Cu12Sb3AsS16 (space group Amm2) by r²SCAN -> mean atomic volume 19 A^3/atom
CaPd2Ga2 (space group Fddd) by r²SCAN -> G 22 GPa, tensile modulus 60 GPa
La15Cu16AlO48 (space group Cm) by r2SCAN+U -> max. atomic moment 0.81 Bohr magnetons, magnetisation μ_0M 0.00 T
TiBe2C2 (space group P-3m1) by r²SCAN -> G 231 GPa, tensile modulus 521 GPa